Computed values

Compound, Functional, Remark, Result
Ti3Al gate on a-ZrO2, DFT-r2SCAN, a learned potential made the glass; this method failed a lab check: effective work function on HfO₂, effective work function 3.74 eV
Co3Cr on amorphous Al2O3, DFT-r2SCAN, a learned potential made the glass; this method failed a lab check: effective work function on HfO₂, effective work function 4.43 eV
Au3Tc gate on a-ZrO2, DFT-r2SCAN, a learned potential made the glass; this method failed a lab check: effective work function on HfO₂, effective work function 4.70 eV
W3Zr gate on a-Al2O3, DFT-r2SCAN, a learned potential made the glass; this method failed a lab check: effective work function on HfO₂, effective work function 3.87 eV
Cu3W on amorphous ZrO2, DFT-r2SCAN, a learned potential made the glass; this method failed a lab check: effective work function on HfO₂, effective work function 4.04 eV
W3Os gate on a-HfSiO4, DFT-r2SCAN, a learned potential made the glass; this method failed a lab check: effective work function on HfO₂, effective work function 4.30 eV
Re gate on a-ZrO2, DFT-r2SCAN, a learned potential made the glass; this method failed a lab check: effective work function on HfO₂, effective work function 4.30 eV
Co3Ag gate on a-Al2O3, DFT-r2SCAN, a learned potential made the glass; this method failed a lab check: effective work function on HfO₂, effective work function 4.17 eV
Os3Lu gate on a-SiO2, DFT-r2SCAN, a learned potential made the glass, effective work function 3.67 eV; workfunction of the detached gate metal 2.94 eV; unrelaxed work of separation 1.88 J/m^2
LuRu gate on a-HfSiO4, DFT-r2SCAN, a learned potential made the glass; this method failed a lab check: effective work function on HfO₂, effective work function 3.82 eV
TaW on amorphous ZrO2, DFT-r2SCAN, a learned potential made the glass; this method failed a lab check: effective work function on HfO₂, effective work function 3.96 eV
BiCa gate on a-Al2O3, DFT-r2SCAN, a learned potential made the glass; this method failed a lab check: effective work function on HfO₂, effective work function 3.48 eV